First-principles data

Ru deposited on Ru(0001) by thermal ALD with sequential pulses of Ru(C₆H₆)(tmm) and (CH₃)₂NNH₂, doses: 10 Pa for 2 s then 100 Pa for 10 s, with 5 s purges, tmm: trimethylenemethane
functional: a mean-field microkinetic model on rev-vdW-DF2 (worse than guessing on published processes)
remark: this model missed its lab check; the model has no sink for the precursor's carbon, so any that stays limits growth; no growth of Ru, with solid C favoured; that may be false, as this functional puts deposition too far uphill
net Ru deposition per ALD cycle at 100 °C: 0.00 atoms/nm²
net Ru deposition per ALD cycle at 200 °C: 0.00 atoms/nm²

thermal ALD of RuSi using RuCl₄ followed by SiCl₄ and then H₂ on Ru/Si-terminated CsCl-type RuSi(110), doses: 10 Pa for 2 s then 100 Pa for 10 s then 100 Pa for 10 s, with 5 s purges
functional: a mean-field microkinetic model on rev-vdW-DF2 (worse than guessing on published processes)
remark: this model missed its lab check; growth from the precursor alone may be false; self-limited growth, off the film's composition
net Ru deposition per ALD cycle at 100 °C: 0.92 atoms/nm²
net Si deposition per ALD cycle at 100 °C: 0.00 atoms/nm²
net Ru deposition per ALD cycle at 200 °C: 2.6 atoms/nm²
net Si deposition per ALD cycle at 200 °C: 1.0 atoms/nm²